DFT results

r2SCAN run on amorphous form of InGaZnO4, Zn atom (bonded to 4 O; 2.81 Å from the defect) at an O vacancy holding one H (charge +1; as H on metal; the missing O was bonded to 1 In, 1 Ga and 1 Zn; nearest metals Ga at 1.7 Å, Zn at 2.1 Å, In at 2.3 Å, Zn at 2.8 Å and Zn at 3.0 Å) (remark: not checked against measurements; a learned potential made the glass; without the cell's charged background, about 0.2 eV higher per unit of positive charge; with the core hole its sign may differ) finished: Zn 1s binding energy shift without final-state effects, relative to the Zn average in the defect-free film = 0.09 eV, change in the atom's initial-state Zn 1s binding energy on introducing the defect = 0.12 eV